With r²SCAN, we obtain for orthorhombic Zr2SrBaO6 (#44) an electron band mass of 0.67 m_e.
Calculations on B-niobium pentoxide (uniaxial strain ε = -0.8% along [010]) with GGA-PBE yield an electron band mass of 1.17 m_e. In experiments on unstrained Nb2O5 (phase not stated), the electron mass is 3 m_e (density-of-states).
Calculations on NaTaO3 (R3c) with GGA-PBE yield an electron band mass of 0.56 m_e.
Calculations on rhombohedral AlGaO3 (#161) (biaxial ε∥ = +0.5%, (0001) plane) with GGA-PBE yield an electron band mass of 0.34 m_e.
With r²SCAN, we obtain for cubic calcium sulfate (#216) (uniaxial strain ε = -1% along [111]) an electron band mass of 0.71 m_e.
Calculations on monoclinic NbTaO5 (#10) ((100) in-plane biaxial strain of -1.5%, no out-of-plane cell relaxation) with GGA-PBEsol (remark: doubtful) yield an electron band mass of 0.71 m_e.
With GGA-PBEsol, we obtain for orthorhombic hafnium silicate (#44) an electron band mass of 0.66 m_e.
Calculations on orthorhombic Ti2SnBaO6 (#25) with r²SCAN (remark: doubtful) yield an electron band mass of 1.32 m_e.
Calculations on LuScTa2O8 (Cm) with GGA-PBE yield an electron band mass of 1.02 m_e.
Calculations on 2H-MoTe2 (P63/mmc) (+1.5% biaxial strain in the (0001) plane) with optB88-vdW yield an electron band mass of 0.81 m_e.
Calculations on Hf2ZrTiS8 (P-42m) with DFT-LDA (remark: doubtful) yield an electron band mass of 0.22 m_e.
With PW91, we obtain for monoclinic NbLaBa2O6 (#12) an electron band mass of 0.80 m_e.
With rev-vdW-DF2, we obtain for orthorhombic AlB5N6 (#38) (at 1 GPa) (remark: doubtful) an electron band mass of 0.96 m_e.
With GGA-PBE, we obtain for hexagonal Y2MgTe4 (#187) (biaxial ε∥ = -1%, (0001) plane) an electron band mass of 1.03 m_e.
With PBE+D3(BJ), we obtain for rhombohedral In4Se3S (#160) ((0001) in-plane biaxial strain of -2.4%, no out-of-plane cell relaxation) an electron band mass of 0.09 m_e.
With DFT-LDA, we obtain for rhombohedral SnLa2PbO6 (#146) an electron band mass of 1.68 m_e.